Formula & Space group & Theory & Result \\
\hline
Cu2MgO3 & Pmmn & r2SCAN & average QTAIM atomic volume of Cu 9.7 Å3; average QTAIM atomic volume of Mg 4.6 Å3; average QTAIM atomic volume of O 11.9 Å3 \\
Ni2RuInB & P4/mmm & r2SCAN & average QTAIM atomic volume of Ni 11.7 Å3; average QTAIM atomic volume of Ru 16.0 Å3; average QTAIM atomic volume of In 15.4 Å3; average QTAIM atomic volume of B 7.0 Å3 \\